Simulation summary

Crystal; Space group; Functional; Compression modulus [GPa]
Mg4Pd3; R-3; DFT (r2SCAN); 91